DFT results

Crystal	Symmetry	Functional	Average N 1s screening shift [eV]
Ti(N3)Cl3	P-1	r2SCAN meta-GGA	2.05